Q: What does HSE06 hybrid DFT give for the (100) surface of InGa3AlP5 [Imm2] (3.9 Å film) (remark: doubtful: it includes the strain energy of another functional's geometry)?
A: The surface formation energy is 0.65 J/m².